CoPdZrSi₂ (F222) was studied in AM05 (remark: doubtful: it includes the strain energy of another functional's geometry), where its energy of mixing ΔE_mix (reference states: Co₂ZrSi₂ and Pd₂ZrSi₂, both in space group I4/mmm) equals 56.68 meV per atom.